First-principles data

Q: What does HSE06 (partly with r2SCAN force constants) + T-matrix and Boltzmann transport give for the point defect Al_{B} in c-BN (zero net charge) (remark: the same calculation in r2SCAN missed its lab check)?
A: The lattice thermal conductivity at 300 K (1e17 defects/cm³) is 903 W/(m K), the lattice thermal conductivity at 300 K (1e18 defects/cm³) is 884 W/(m K), the lattice thermal conductivity at 300 K (1e19 defects/cm³) is 769 W/(m K), the lattice thermal conductivity at 300 K (1e20 defects/cm³) is 480 W/(m K) and the lattice thermal conductivity at 300 K (1e21 defects/cm³) is 212 W/(m K).

Q: What does r2SCAN + T-matrix and Boltzmann transport give for the point defect Ga_{Si} in beta-Si3N4 (charge state -1, free-carrier scattering neglected, defect concentration 1 × 10²⁰ cm⁻³, directionally averaged) (remark: this method missed its lab check on dopants that give free carriers; the defect's scattering is probably a little low; this method makes the pure crystal's conductivity far too high)?
A: The lattice thermal conductivity at 300 K (free paths limited by boundaries to 20 nm) is 17.8 W/(m K), the lattice thermal conductivity at 300 K (free paths limited by boundaries to 100 nm) is 33.7 W/(m K) and the lattice thermal conductivity at 300 K (free paths limited by boundaries to 1000 nm) is 58.6 W/(m K).

Q: What does r2SCAN + T-matrix and Boltzmann transport give for the point defect N_{O} in ZnInGaO4 (R3m) (ordered cell, site: O, coordination: 3 Ga + 1 Zn, charge: 0, unpaired electrons: 1, defect conc.: 1E+20 cm-3, directional avg.) (remark: this method missed its lab check; leaves out scattering by the defect's spin or reorientation; the real, disordered material conducts heat much less well)?
A: The lattice thermal conductivity at 300 K (with only the defect's mass change) is 24.8 W/(m K) and the lattice thermal conductivity at 300 K (with only the defect's force-constant change) is 24.3 W/(m K).

Q: What does HSE06 (partly with r2SCAN force constants) + T-matrix and Boltzmann transport give for the point defect Li_{Al} in alpha-Al2O3 (R-3c) (charge state -2, free-carrier scattering neglected, defect concentration 1 × 10²⁰ cm⁻³, directionally averaged) (remark: the same calculation in r2SCAN missed its lab check on dopants that give free carriers; the defect's scattering is probably a little low)?
A: The lattice thermal conductivity at 300 K (with only the defect's force-constant change) is 31.4 W/(m K).

Q: What does HSE06 (partly with r2SCAN force constants) + T-matrix and Boltzmann transport give for Mg on C's site in 4H-SiC (P63mc) (4H polytype, quasi-cubic (k) C site, charge +4, Mg relaxed off the site, like an interstitial beside a vacancy, no free-carrier scattering, 1e20 defects/cm³, averaged over directions) (remark: the same calculation in r2SCAN missed its lab check on dopants that give free carriers; from a small supercell, whose images affect the defect strongly; rough, as an atom is too loosely held to be harmonic)?
A: The lattice thermal conductivity at 300 K (with only the defect's mass change) is 426 W/(m K).

Q: What does HSE06 (partly with r2SCAN force constants) + T-matrix and Boltzmann transport give for Zn on C's site in C (Fd-3m) (charge -2, no free-carrier scattering, 1e20 defects/cm³) (remark: the same calculation in r2SCAN missed its lab check on dopants that give free carriers; from a small supercell, whose images affect the defect strongly)?
A: The lattice thermal conductivity at 300 K (with only the defect's mass change) is 694 W/(m K) and the lattice thermal conductivity at 300 K (with only the defect's force-constant change) is 1090 W/(m K).

Q: What does PBEsol (partly with r2SCAN force constants) + T-matrix and Boltzmann transport give for interstitial B in wurtzite AlN (P63mc) (charge +3, no free-carrier scattering, 1e20 defects/cm³, averaged over directions) (remark: the same calculation in r2SCAN missed its lab check on dopants that give free carriers; the defect's scattering is probably a little low; from a small supercell, whose images affect the defect strongly)?
A: The lattice thermal conductivity at 300 K (free paths limited by boundaries to 20 nm) is 22.9 W/(m K), the lattice thermal conductivity at 300 K (free paths limited by boundaries to 100 nm) is 41.6 W/(m K) and the lattice thermal conductivity at 300 K (free paths limited by boundaries to 1000 nm) is 69.4 W/(m K).

Q: What does PBEsol (partly with r2SCAN force constants) + T-matrix and Boltzmann transport give for interstitial Li in beta-Ga2O3 (C2/m) (charge +1, no free-carrier scattering, averaged over directions) (remark: the same calculation in r2SCAN missed its lab check on dopants that give free carriers; the defect's scattering is probably a little low)?
A: The lattice thermal conductivity at 300 K (1e17 defects/cm³) is 17.0 W/(m K), the lattice thermal conductivity at 300 K (1e18 defects/cm³) is 16.9 W/(m K), the lattice thermal conductivity at 300 K (1e19 defects/cm³) is 16.7 W/(m K), the lattice thermal conductivity at 300 K (1e20 defects/cm³) is 14.8 W/(m K) and the lattice thermal conductivity at 300 K (1e21 defects/cm³) is 9.38 W/(m K).

Task: estimate the r2SCAN + T-matrix and Boltzmann transport result for the point defect N_{Ge} in Ge (q = -1, n_def = 1 × 10²⁰ cm⁻³, no scattering by free carriers) (remark: this method missed its lab check on dopants that give free carriers; sensitive to a small gap between the defect's levels).
Answer: lattice thermal conductivity at 300 K (free paths limited by boundaries to 20 nm) 7.22 W/(m K), lattice thermal conductivity at 300 K (free paths limited by boundaries to 100 nm) 14.5 W/(m K) and lattice thermal conductivity at 300 K (free paths limited by boundaries to 1000 nm) 24.7 W/(m K)

Q: What does r2SCAN + T-matrix and Boltzmann transport give for the point defect P_{i} in GaAs (charge state +1, free-carrier scattering neglected) (remark: this method missed its lab check on dopants that give free carriers; the defect's scattering is probably a little low)?
A: The lattice thermal conductivity at 300 K (1e17 defects/cm³) is 42.4 W/(m K), the lattice thermal conductivity at 300 K (1e18 defects/cm³) is 41.1 W/(m K), the lattice thermal conductivity at 300 K (1e19 defects/cm³) is 33.4 W/(m K), the lattice thermal conductivity at 300 K (1e20 defects/cm³) is 17.2 W/(m K) and the lattice thermal conductivity at 300 K (1e21 defects/cm³) is 5.92 W/(m K).

Task: estimate the r2SCAN + T-matrix and Boltzmann transport result for Li on Mg's site in MgO (Fm-3m) (charge -1, no free-carrier scattering, 1e20 defects/cm³) (remark: this method missed its lab check on dopants that give free carriers).
Answer: lattice thermal conductivity at 300 K (with only the defect's mass change) 51.2 W/(m K)

Q: What does PBEsol (partly with r2SCAN force constants) + T-matrix and Boltzmann transport give for the point defect P_{In} in InAs (q = +2, n_def = 1 × 10²⁰ cm⁻³, no scattering by free carriers) (remark: the same calculation in r2SCAN missed its lab check on dopants that give free carriers; the defect's scattering is probably a little low; the host's gap nearly or wholly closes in this functional)?
A: The lattice thermal conductivity at 300 K (with only the defect's force-constant change) is 14.8 W/(m K).